gaseous SiO2, name: silicon dioxide / ωB97M-V//ωB97X-D3(BJ) / Si 3s component of the MO hosting the attached electron after geometry relaxation of the anion: 37 % / O 2p component of the MO hosting the attached electron after geometry relaxation of the anion: 35 % / Si 3p component of the MO hosting the attached electron after geometry relaxation of the anion: 15 % / excess-electron MO fraction outside the free atoms' occupied AO shells (optimized anion): 12 % / r_rms (added-electron orbital, anion at its optimized geometry): 1.8 Å
gaseous SiF3Br, name: bromotrifluorosilane / ωB97M-V//ωB97X-D3(BJ) / Si 3s component of the MO hosting the attached electron after geometry relaxation of the anion: 34 % / Br 4p component of the MO hosting the attached electron after geometry relaxation of the anion: 26 % / Si 3p component of the MO hosting the attached electron after geometry relaxation of the anion: 20 % / F 2p component of the MO hosting the attached electron after geometry relaxation of the anion: 12 % / excess-electron MO fraction outside the free atoms' occupied AO shells (optimized anion): 7 % / r_rms (added-electron orbital, anion at its optimized geometry): 2.0 Å
gaseous SiBr(OMe)3, name: bromotrimethoxysilane / ωB97M-V//ωB97X-D3(BJ) (remark: the ion is at best metastable) / Si 3s component of the MO hosting the attached electron after geometry relaxation of the anion: 26 % / Si 3p component of the MO hosting the attached electron after geometry relaxation of the anion: 25 % / Br 4p component of the MO hosting the attached electron after geometry relaxation of the anion: 20 % / O 2p component of the MO hosting the attached electron after geometry relaxation of the anion: 16 % / excess-electron MO fraction outside the free atoms' occupied AO shells (optimized anion): 6 % / r_rms (added-electron orbital, anion at its optimized geometry): 2.1 Å